MACE-MPA-0 (machine-learned potential) predicts that tetradymite-type Sb₂SeTe₂ (remark: doubtful: it includes the strain energy of another functional's geometry) has a formation energy of -0.19 eV/atom.

revPBE predicts that KAg3O2 (space group P-3m1) has a formation energy of -0.36 eV/atom.

DFT (PBEsol) predicts that cubic TbIn₂Ga (space group Fm3̄m, cubic) (remark: doubtful) has a formation energy of -0.21 eV/atom.

PBE+U gives cubic BiNi₃F₁₂ (space group Im3̄m, cubic) a formation energy of -2.07 eV/atom.

DFT (PBEsol) predicts that rutile (TiO₂) has a formation energy of -3.09 eV/atom. In experiments on it, the formation enthalpy is -218 kcal/mol (rutile, 298 K).

DFT-LDA predicts that orthorhombic ordered Ta₀.₇₅Nb₀.₂₅C (space group Pmmm, orthorhombic) (remark: doubtful: it includes the strain energy of another functional's geometry) has a formation energy of -0.67 eV/atom.

SevenNet-l3i5 (machine-learned potential) gives trigonal AuCuPdSn (space group P3m1, trigonal) a formation energy of -0.02 eV/atom.

DFT (PBEsol) gives Th2Ga (space group I4/mcm) a formation energy of -0.38 eV/atom.